Compound  Symmetry  Functional  Absorption of a small sphere in water (400 to 700 nm) [μm²/μm³]  Absorption of a small sphere in water (700 to 1350 nm) [μm²/μm³]
Ag2ZnAlSe4  I-4  r²SCAN+rVV10  2.8  14
Ta5W4  I4/mmm  r²SCAN  12  5.2
Ga2InY2  #127  r²SCAN  14  5.6
Ca4In2O  I41/amd  r²SCAN  17  3.7
Mo2Zr Laves phase  -  r²SCAN  8.9  2.6
Cu4Sn2Zr3  #189  r²SCAN  14  4.3
AgAl3La2  #8  r²SCAN  15  4.6
Au3Ga  #44  r²SCAN  20  2.5
IrLaP2Pt  #129  r²SCAN  15  9.2
CuNi2Y3  #123  r²SCAN  26  7.9
CaPd4Sn2Y  #187  r²SCAN  29  6.9
Nb3Si4Ti3  #38  r²SCAN  13  4.5
Ga4Mg8Sr  #139  r²SCAN  10  2.4
Sc3Zn3N  Fd-3m  r²SCAN  20  4.7
Ir4La3Zn4  #71  r²SCAN  13  3.6
BaGa2Ni2  #70  r²SCAN  27  6.9